Calculated properties

Compound  Space group  Theory  Bulk modulus [GPa]
Ru2Ga3  No. 139  r2SCAN  192
RhIrB  P21/m  r2SCAN  264
Ba8Rh3Au  No. 166  r2SCAN+rVV10  13
CuCrAsO6  No. 102  r2SCAN+U  226
Y4RhS3  No. 65  r2SCAN  84
Pt2CoAl  No. 139  r2SCAN  216
YCo4Au3O12  No. 204  r2SCAN+U  238
ThPt2Si2  No. 129  r2SCAN  181